compound	system	functional	remark	result
the reaction HF* → F* + H* on Rh(111) precovered with 11.9 F per nm²	1.01 nm² cell	harmonic transition-state theory on r2SCAN+rVV10//rev-vdW-DF2	the same calculation in rev-vdW-DF2 missed its lab check on clean surfaces' barriers; an adsorbed state may be short-lived; the barrier may be too high, as the path starts above the reactants' lowest state; a lower path, on which other bonds change too, may exist; only an estimate, as no saddle converged; the slab's lower magnetic state isn't used	log10 of the forward rate constant in s⁻¹ (200 °C) -11.8; log10 of the forward rate constant in s⁻¹ (300 °C) -7.4; log10 of the forward rate constant in s⁻¹ (400 °C) -4.3
the reaction C2H6* → 2 CH3* on Ir(100)	-	harmonic transition-state theory on rev-vdW-DF2	this method missed its lab check on barriers; only an estimate, as no saddle converged	log10 of the forward rate constant in s⁻¹ (200 °C) -2.8; log10 of the forward rate constant in s⁻¹ (300 °C) -0.3; log10 of the forward rate constant in s⁻¹ (400 °C) 1.5; log10 of the backward rate constant in s⁻¹ (300 °C, per site at unit coverages) -1.4; log10 of the reaction probability per collision from the gas (300 °C) -11.8